DFT results

alpha-HGaO₂, (010) surface plane, 4.5 Å film by HSE06 hybrid DFT -> conduction band minimum below the vacuum level 5.00 eV
MgPb₂S₂Se (P3̄m1), (112̄0) surface plane, 8.1 Å film by DFT-LDA -> conduction band minimum below the vacuum level 3.56 eV
CsMnBiCl₆ (P312), (112̄0) surface plane, 13.7 Å film by HSE06 hybrid DFT -> conduction band minimum below the vacuum level 3.15 eV
Lu₂MoO₆ (I4̄2m), (101) surface plane, 11.6 Å film by HSE06 hybrid DFT -> conduction band minimum below the vacuum level 2.75 eV
ZnGaAsS (R3m), (112̄0) surface plane, 9.8 Å film by r2SCAN+D3(BJ) -> conduction band minimum below the vacuum level 3.69 eV
Cu₂HgGeSe₂Te₂ (Fmm2), (110) surface plane, 8.9 Å film by r2SCAN+SOC -> conduction band minimum below the vacuum level 4.83 eV
SnGe₂SeTe₂ (Cm), (010) surface plane, 8.4 Å film by HSE03 -> conduction band minimum below the vacuum level 4.10 eV
LiRaFeF6 (P312), (11-20) surface, 5.3 Å film by r2SCAN meta-GGA -> conduction band minimum below the vacuum level 4.36 eV
BSe (P3̄m1), 2D sheet, 1 layer by DFT-LDA -> conduction band minimum below the vacuum level 2.80 eV
MgZn3O4 (P21/m), (010) surface, 6.0 Å film by EV93 -> conduction band minimum below the vacuum level 3.74 eV
In₃B₂PAs₄ (Imm2), (100) surface plane, 3.8 Å film by HSE06 hybrid DFT -> conduction band minimum below the vacuum level 3.71 eV
InGa₃N₃As (Cm), (010) surface plane, 5.2 Å film by DFT (PBEsol) -> conduction band minimum below the vacuum level 4.74 eV
BeCdSe2 (Pna21), (010) surface, 11.9 Å film by r2SCAN meta-GGA -> conduction band minimum below the vacuum level 3.48 eV
HgS (Pmmn), (100) surface plane, 8.4 Å film by r2SCAN meta-GGA -> conduction band minimum below the vacuum level 4.82 eV
SrPdTe (I41md), (110) surface, 14.1 Å film by r2SCAN meta-GGA -> conduction band minimum below the vacuum level 3.10 eV
UOSe (P4/nmm), (100) surface, 5.7 Å film by MS0 -> conduction band minimum below the vacuum level 4.22 eV
RhNbO4, (001) film, about 13 Å thick (on the ordered crystal's own axes), with S for the outermost O by DFT (PBEsol) -> conduction band minimum below the vacuum level 5.63 eV
Ba₂AuN (R3̄m), (112̄0) surface plane, 6.0 Å film by DFT (PBEsol) -> conduction band minimum below the vacuum level 2.57 eV
LiAuS₂ (C2/m), (100) surface plane, 16.8 Å film by MS0 -> conduction band minimum below the vacuum level 5.32 eV
α-TeVO₄ (P2₁/c), (001) surface plane, 6.0 Å film by optPBE-vdW -> conduction band minimum below the vacuum level 4.12 eV
NaCdAs (Pnma), (001) surface, 8.0 Å film by HSE06 hybrid DFT -> conduction band minimum below the vacuum level 2.70 eV
WTiO₄ (Pmc2₁), (110) surface plane, 3.6 Å film by DFT-LDA -> conduction band minimum below the vacuum level 4.88 eV
BeZn₃Se₄ (I4̄2m), (100) surface plane, 13.8 Å film by HSE06 hybrid DFT -> conduction band minimum below the vacuum level 4.70 eV
ZrBrCl, 2D sheet by HSE06 hybrid DFT -> conduction band minimum below the vacuum level 3.70 eV